Calculated properties

ordered YSc0.5Ga0.5N2 (R-3m), [1-100] axis strained uniaxially by -3% | r2SCAN | mean atomic volume: 12 A^3/atom
Li12Bi4SO11 (Amm2) | PBEsol | formation energy from the elements: -1.5 eV atom⁻¹
CoAuC2 (Amm2), with the lattice vectors of CoCuC2 | PBE | average distance from each atom to its closest neighbor: 1.717 angstrom | mean radius of the first coordination shell around the gold site: 2.034 angstrom
TaW4Nb3 (Cmmm), +6.75% shear strain between [001] and [010] | r2SCAN | average distance from each atom to its closest neighbor: 2.751 angstrom | minimum distance from Ta to its nearest neighbors: 2.796 angstrom | longest Ta bond length in the first coordination shell: 3.489 angstrom